hybrid DFT (HSE06) gives H on S's site in Zn4SeS3 (P-43m) (an ordered alloy, with the pure elements as reservoirs) (remark: not checked against measurements) a ΔHf (EF = E_VBM + Eg/2) of 2.97 eV, a preferred defect charge q with the electron chemical potential at mid-gap of 1 e, an E_form at the VBM (q = +1) of 1.45 eV and an E_form at the VBM (q = -1) of 5.89 eV.
PBEsol on HSE06 geometries predicts that Tc_Mg in rock-salt MgO (charge +1, spin 1, about D4h symmetry, nucleus: O with 1 Tc at 2.05 Å and 5 Mg at 2.14 to 2.19 Å, 2.05 Å from the atom with the most spin, mean of 2 alike) has an isotropic hyperfine parameter a for ¹⁷O of -0.08 MHz, an axial component of the ¹⁷O hyperfine tensor, (A∥ − A_iso)/2 of 4.48 MHz, a nuclear quadrupole coupling constant of ¹⁷O of -2.23 MHz and a Voronoi atomic spin population ρ of 0.119 electrons.
RPBE//rev-vdW-DF2 gives the reaction AlH3(N(CH3)3)* → AlH2(N(CH3)3)* + H* on Al-terminated RuAl(100) precovered with 5.6 Cl per nm² (1.07 nm² cell) (remark: the search may have missed a lower arrangement of the layer) a barrier height from the adsorbed reactant to the transition state of 0.68 eV and a transition-state energy relative to that on the clean surface, both referenced to the gas phase of -0.91 eV.
optB86b-vdW on r²SCAN geometries gives Ni diffusing by the vacancy mechanism in AlCTi₂ (P6₃/mmc, hexagonal) (on Al's site, paired with a vacancy of Al) (remark: the same calculation in r2SCAN missed its lab check; a lower path may be missing) an Ea for diffusion at constant cv of 0.66 eV.
HSE06 ΔSCF on r²SCAN+rVV10 geometries predicts that a C atom (in C5H12CuNO; bonded to H, O and 2 C) of the adsorbed product of the step Si-H* + Cu(dmap)2 → Si-Cu(dmap)* + Hdmap (dmap = 1-dimethylamino-2-propoxo) on (2×1)-reconstructed Si(100) surface with each dimer atom capped by one H (coverage 0.85 per nm²) (remark: not checked against measurements; the product may have lower forms) has a C 1s XPS peak shift in binding energy, referenced to C with 4 bonded H neighbours in CH₄ vapour of -0.49 eV.
rev-vdW-DF2 predicts that the band of the Si-O stretch of OH bonded to Al and Si (one mode per cell) at the reacting site before the step Al-O-H* + HfCl4 → Al-O-HfCl3* + HCl (earlier: AlMe3 monomer binds at O-H and loses Me as CH4, then H2O replaces the grafted group's Me with OH, releasing CH4 (twice)) on hydroxylated α-cristobalite SiO₂(101) (single silanols, 4.9 OH/nm²) (1.6 nm² cell) has an avg. bond length (stretching bonds) of 1.705 angstrom.
rev-vdW-DF2//r²SCAN+rVV10 predicts that Si₂H₆ on fluorinated β-phase Ga₂O₃(010) with terminal and bridging F densities of 2.9 and 8.7 nm⁻² (coverage 0.73 per nm², reacted: split into SiH2F (with F from the surface, on O) and SiH4 (unbound), 1 Si-H and 1 Si-Si bonds opened and 1 Si-H bond formed) (remark: not checked against measurements; the surface is metastable, as it has a lower form; other products may be lower) has an energy change on reactive adsorption of the gas-phase molecule (negative if exothermic) of -1.43 eV.
PBEsol ΔSCF on r²SCAN geometries predicts that the V_Te–V_Te pair in zinc-blende CdTe (charge +2, atom: Cd with 1 Cd at 2.76 Å and 2 Te at 3.01 Å, part of the defect) (remark: such values missed their lab check, which had only other elements) has a ΔBE(Cd 3d) vs. defect-free bulk of 0.25 eV.
PBEsol ΔSCF on r²SCAN+rVV10 geometries gives a C atom (in C3NiO3; bonded to O and Ni, and to 3 W of the surface; one of 2 alike) of the adsorbed product of the step Ni(CO)4 → Ni(CO)3* + CO* on bare W(110) (coverage 0.88 per nm²) (remark: its lab check passed, but had no case like this; the product may have lower forms) a C 1s core-level binding energy relative to EF (calibrated against one experimental peak) of 284.87 eV.
r²SCAN on r²SCAN+rVV10 geometries gives a C atom (in C5HF6O2; bonded to 3 F and C; one of 2 alike) of reacted hexafluoroacetylacetone (enol) (split into C5HF6O2 (on Y) and H (on O)) on pristine bixbyite-type Y₂O₃(111) (coverage 0.52 per nm²) (remark: other products may be lower; less sure, as electrons probably drifted into a level that the hole pulls down) a final-state Bader charge of C, including the core-hole charge of 0.86 e and a core-hole-induced increase in the adsorbate's Bader electron count (overestimates CT) of 0.21.
hybrid DFT (HSE06) predicts that the N_O–Sn_Hf pair in m-HfO₂ (charge 0, spin 1/2, on the O site with 3 Hf at a mean 2.08 Å, about C1 symmetry, nucleus: Hf with 6 O at 2.04 to 2.25 Å and 1 N at 2.19 Å, 2.19 Å from the atom with the most spin) (remark: this charge is never the stable one; the isotropic part lacks core polarization) has a ¹⁷⁷Hf isotropic hyperfine parameter a_iso of -22.3 MHz and a ¹⁷⁷Hf dipolar HFC A_dip (A∥ = A_iso + 2A_dip) of -0.77 MHz.
r²SCAN with half a core hole predicts that an O atom (neighbours Zn at 1.95 Å (which has 4 O), Ga at 2.15 Å (5 O), In at 2.18 Å (6 O), In at 2.24 Å (6 O); 3.5 Å from the defect) at an O vacancy (charge 0; the missing O was bonded to 2 Ga and 1 Zn; nearest metals Ga at 1.3 Å, Zn at 1.9 Å, Ga at 2.7 Å, Zn at 2.8 Å and In at 3.4 Å) in amorphous In-Ga-Zn oxide (In:Ga:Zn = 2:1:2) (remark: such values missed their lab check; a learned potential made the glass; includes a lasting rearrangement of the glass) has a shift in the O K-edge absorption threshold with respect to the same atom without the defect of 0.08 eV and an O K-edge XAS centroid shift vs. the same atom in the defect-free structure of -0.19 eV.